| Compound | Space group | System | Functional | Remark | Result |
|---|---|---|---|---|---|
| Fe2Co3Ni3 | P-4m2 | neutral point defect O_i, relative to the pure elements, supercell of 32 atoms | DFT (LDA) | - | energy of formation -0.34 eV |
| ordered Sn0.75Si0.25 | P-4m2 | - | GFN1-xTB (tight binding) | - | volume 30.6 Å³/atom |
| PtNiGeSi | P21/m | (010) surface, 3.5 Å film | r2SCAN+rVV10 | doubtful | work function φ 4.74 eV |
| Sr2HfTiO6 | P4/mbm | - | DFT-PBEsol | - | volume 12.6 Å³/atom |
| ordered RuGe0.25Si0.75 | R3 | neutral point defect Ge_Si, relative to the pure elements, supercell of 32 atoms | PET-OMAD-S (machine-learned potential) | - | energy of formation 0.80 eV |
| ordered Si0.5Sn0.5 | F-43m | - | DFT (LDA) | - | calculated electronic band gap 0.59 eV |
| CoNiSi4 | P4/mmm | - | DFT-PBE | - | electronic DOS in a window of about ±0.2 eV centered on the Fermi energy 0.185 states/eV per atom |
| (110) PtAl surface | P4/mmm | thickness t = 13.7 Å | PET-OMat-S (machine-learned potential) | - | surface formation energy 0.80 J m-2 |
| (100) Ba3Ge2 surface | P43212 | thickness t = 6.2 Å | DFT-PBE | doubtful: it includes the strain energy of another functional's geometry | surface formation energy 0.39 J m-2 |
| ScTaGa2Si2 | C2 | (100) surface, 8.9 Å film | PET-OMAD-S (machine-learned potential) | - | surface formation energy 1.32 J m-2 |
| C15 CaPt2 | - | point defect Cu_Pt, substituted fraction x = 1/16 | DFT (r2SCAN) | - | electronic DOS in a window of about ±0.4 eV centered on the Fermi energy 0.553 states/eV per atom |
| ZrGeSi4N8 | Pm | - | GFN1-xTB (tight binding) | - | Debye temperature from elastic constants 519.6 K |
| thiospinel nickel cobalt sulfide | - | - | DFT (LDA) | - | volume 13.6 Å³/atom |
| (001) sodium tetrathiostannate surface | P-421c | thickness t = 14.0 Å | DFT-PBE | - | surface formation energy 0.35 J m-2 |
| (110) zinc-blende Sn0.5Ge0.5 surface | - | H-passivated thin film, t = 10.8 Å | DFT-PBEsol | - | nucleus-to-nucleus film thickness excluding hydrogen atoms 8.556 Å; minimum interatomic distance excluding H atoms 2.621 Å |
| scheelite-type barium tungstate | - | - | SevenNet-0 (machine-learned potential) | - | volume 17.6 Å³/atom |